| crystal | symmetry | method | calculated optical absorption onset relative to E<sub>g</sub> [eV] | direct absorption onset at α = 10 μm⁻¹ [eV] | α at 589 nm (direct transitions only) [per μm] | theoretical maximum power conversion efficiency of a 0.5 μm thick solar cell from direct absorption [%] |
|---|---|---|---|---|---|---|
| RbGdHgSe3 | Cmcm | r2SCAN+rVV10 shifted to the HSE06 gap | 0.10 | 3.19 | 0.00 | 15.4 |
| RuCeH6 | R-3m, rhombohedral | r2SCAN shifted to the HSE06 gap | 0.00 | 1.71 | 33 | 30.1 |
| AlCoFeS<sub>4</sub> | P4<sub>1</sub>22, tetragonal | r2SCAN shifted to the HSE06 gap | 0.08 | 2.23 | 0.00 | 18.3 |
| BaAg2SeS | I4cm | r2SCAN+rVV10 shifted to the HSE06 gap | 0.08 | 3.04 | 4.7 | 26.2 |
| Ac2AsH3 | C2/m | r2SCAN shifted to the HSE06 gap | 0.15 | 2.22 | 3.3 | 21.7 |
| ZnGa<sub>2</sub>Te<sub>4</sub> (zinc gallium telluride) | I-42m, tetragonal | r2SCAN+rVV10 shifted to the HSE06 gap | 0.19 | 2.40 | 5.1 | 27.0 |
| Cl<sub>2</sub>O<sub>2</sub>Pb<sub>4</sub>S | C2/m, monoclinic | r2SCAN+rVV10 shifted to the HSE06 gap | 0.16 | 3.43 | 0.00 | 11.6 |
| Se<sub>2</sub>SnSr | R-3m, rhombohedral | r2SCAN+rVV10 shifted to the HSE06 gap | 0.44 | 2.78 | 1.3 | 20.1 |
| C<sub>22</sub>H<sub>34</sub>MnN<sub>6</sub>O<sub>12</sub> | P-1, triclinic | r2SCAN+rVV10 shifted to the HSE06 gap | 0.03 | 5.23 | 0.00 | 4.6 |
| Al<sub>2</sub>AsBi | I-42d, tetragonal | r2SCAN+rVV10 shifted to the HSE06 gap | 0.16 | 2.48 | 3.7 | 27.4 |
| NaTlMnBr6 | P312 | r2SCAN+U+rVV10 shifted to the HSE06 gap | 0.38 | 1.92 | 17 | 23.2 |
| FrSbS2 | C2/c | r2SCAN+rVV10 shifted to the HSE06 gap | 0.20 | 3.21 | 0.00 | 7.4 |
| Ag<sub>3</sub>PSe<sub>4</sub> | I-42m, tetragonal | r2SCAN+rVV10 shifted to the HSE06 gap | 0.14 | 2.20 | 7.9 | 28.5 |
| Br<sub>2</sub>Cl<sub>5</sub>Pb<sub>2</sub>Rb<sub>3</sub> | I4/mmm, tetragonal | r2SCAN shifted to the HSE06 gap+SOC | 0.00 | 3.40 | 2.7 | 21.3 |
| CdK<sub>2</sub>O<sub>4</sub>Zn<sub>2</sub> | C2/m, monoclinic | r2SCAN shifted to the HSE06 gap | 0.64 | 3.83 | 0.00 | 3.0 |
| Ga2CrS4 | P-1 | r2SCAN+rVV10 shifted to the HSE06 gap | 0.02 | 1.32 | 13 | 28.3 |